First-principles data

Calculations on Ge10Os4Y5 [P4/mbm] with r²SCAN yield a B0 of 125 GPa.

Calculations on S13Sc2Zr5 [P-1] with r2SCAN+rVV10 yield a B0 of 40 GPa.

With r²SCAN, we obtain for Re2Pd3 [R-3m] a B0 of 268 GPa.

With r2SCAN+U, we obtain for CaNiO7P2 [P21/c] a B0 of 77 GPa.

Calculations on IrO6Y3 [R-3] with r2SCAN+rVV10 yield a B0 of 147 GPa.

Calculations on ZnBeSe2 [Pmn21] with r2SCAN+rVV10 yield a B0 of 73 GPa.

Calculations on Hf6CN2 [P-31m] with r²SCAN yield a B0 of 172 GPa.

With r2SCAN+U, we obtain for Cu3TiTa3O11 [R-3c] a B0 of 216 GPa.

With GGA-PBEsol, we obtain for Ce2Ta2C3 [C2/m] a B0 of 186 GPa.

Calculations on GaInMgS4 [P4122] with r2SCAN+rVV10 yield a B0 of 83 GPa.

With r²SCAN, we obtain for Zr4InC2 [P63/mmc] a B0 of 127 GPa.

Calculations on GePt7 [Fm-3m] with r²SCAN yield a B0 of 250 GPa.